First-principles data

Q: What does binary-encounter-Bethe (BEB) theory on Hartree-Fock orbitals with an ωB97M-V threshold give for gaseous NbS2 (name: niobium disulfide) (remark: not checked against measurements; Hartree-Fock's electronic state may differ from DFT's)?
A: The electron-impact ionization rate coefficient (Maxwellian electrons, kT = 2 eV) is 8.9e-16 m³/s, the electron-impact ionization rate coefficient (Maxwellian electrons, kT = 3 eV) is 5.8e-15 m³/s, the electron-impact ionization rate coefficient (Maxwellian electrons, kT = 5 eV) is 3e-14 m³/s and the electron-impact ionization rate coefficient (Maxwellian electrons, kT = 10 eV) is 1.2e-13 m³/s.

Q: What does PBEsol on rescaled r²SCAN geometries give for the bound I–vacancy pair, with the vacancy on the Al site, in tetragonal intermetallic CuAl₂ (space group I4/mcm, No. 140) (I coordinated by 4 Cu and 11 Al, vacancy formation energy included, I referenced to I2 gas and removed Al to elemental Al) (remark: not checked against measurements)?
A: The solution energy (without zero-point energy) is 2.02 eV and the solution energy (with zero-point energy from r2SCAN) is 2.04 eV.

Task: estimate the rev-vdW-DF2 result for the WSSe/MoSe₂ van der Waals bilayer (AbA BcB, upper layer ordered S-W-Se from the interface) (stacking written from the bottom layer up, anion sites capitalized, lattice mismatch fully accommodated by strain) (remark: not checked against measurements).
Answer: electrostatic potential step (vacuum above minus below) 591.6 mV, interlayer shear mode of rigid layers 18.0 cm-1 and interlayer breathing mode of rigid layers 28.9 cm-1

Q: What does r²SCAN+rVV10 give for a vacuum-separated Hf₀.₅Zr₀.₅O₂ (101) slab containing 8 cation planes and constructed from the non-centrosymmetric orthorhombic structure (space group Pca2_1) (polar axis c, Hf and Zr in alternate planes, in-plane lattice relaxed, with areas as cut, with 1 × (OH⁻ added on the positive face and H⁺ added on the negative face) per 37 Å² cell) (remark: not checked against measurements)?
A: The surface energy (mean of both faces, relative to the crystal and free H2O at 0 K) is 1.4 J/m2, the energy relative to the bulk monoclinic (P21/c) phase and free H2O at 0 K is 433.8 meV per cation and the energy of the crystal that it was cut from relative to the bulk monoclinic (P21/c) phase is 38.7 meV per cation.

Q: What does RPBE give for the hop of a single Si impurity into an adjacent Ag vacancy in cubic Ag (space group Fm3̄m, No. 225) (jump distance 2.9 Å, fractional displacement (0, 0.5, 0.5)) (remark: not checked against measurements)?
A: The energy barrier is 0.34 eV.

Task: estimate the PBE0-D3(BJ) on r²SCAN+rVV10 geometries result for the reaction Al-O + CH3OH → Al-OCH3 + H-O of one molecule with one Al-O bond in non-crystalline Al₂O₃ (at one 1.72 Å bond selected for low product energy, attacked Al coordinated by 4 O, leaving O by 3 Al, Al–O–Al angles of 127° and 148° to the breaking bond) (remark: a learned potential made the glass; the molecule falls apart with no barrier; the attacked bond doesn't fully break).
Answer: calculated gap of the cell at Γ (in the product) 6.50 eV

Q: What does RPBE-D3//r²SCAN+rVV10 give for RuCp2 adsorbed on Si0.5Ge0.5(100)-(2×1), with one H on each dimer atom (adsorbed as the whole molecule, 0.82 per square nanometre) (remark: not checked against measurements; one random arrangement of the alloy)?
A: The adsorption energy (negative if bound) is -0.52 eV.

Task: estimate the detailed balance with unit sticking on rev-vdW-DF2 result for CH2C(NH2)NH2 adsorbed on Ni/Si-terminated NiSi(111) (remark: this method missed its lab check on binding energies).
Answer: log10 of the desorption rate constant in s⁻¹ (200 °C) -4.6, log10 of the desorption rate constant in s⁻¹ (300 °C) -0.6 and log10 of the desorption rate constant in s⁻¹ (400 °C) 2.2

Task: estimate the r²SCAN result for Co at the coincidence interface of Rh(111) with Ti-terminated TiN(111) (substituting on the most compressed Rh site, one solute atom per 1.00 nm², matched at 16:13 surface cells, rotated by 13.9°, TiN strained by -0.4% and -0.4%) (remark: not checked against measurements; an idealized interface, with no sites tried inside the TiN).
Answer: segregation energy from a substitutional site in bulk Rh (negative if bound) -0.02 eV

Q: What does DD-PBE0 on HSE06 geometries give for the V_C-Mg_Si complex in 4H-SiC (4H polytype, charge -1, spin 1/2, on the hexagonal site of C and the quasi-cubic site of Si, about Cs symmetry, nucleus: Si with 4 C at 1.88 to 1.89 Å, 3.03 Å from the atom with the most spin, mean of 2 alike) (remark: the isotropic part lacks core polarization)?
A: The isotropic ²⁹Si hyperfine coupling a is -22.3 MHz and the axial ²⁹Si hyperfine coupling b (A∥ = a + 2b) is -1.94 MHz.

Task: estimate the LAK on r²SCAN geometries result for an O atom (bonded to 1 In and 2 Ga; 2.72 Å from the defect) at an O vacancy holding one H (charge -1; as H on metal; the missing O was bonded to 3 In; nearest metals In at 1.7 Å, In at 1.9 Å, In at 2.4 Å, Ga at 3.4 Å and In at 3.4 Å) in amorphous In-Ga-O with In:Ga = 1:1 (remark: such values missed their lab check; a learned potential made the glass; metals trap two of the electrons, and in HSE06 such forms are almost never as stable as charge +1).
Answer: quadrupole coupling C_Q of ¹⁷O 4.65 MHz

Task: estimate the r²SCAN result for c-BN.
Answer: highest phonon frequency 38.7 THz, direction-averaged slow transverse sound speed 10.4 km/s, direction-averaged fast transverse sound speed 11.3 km/s and direction-averaged longitudinal sound speed 16.4 km/s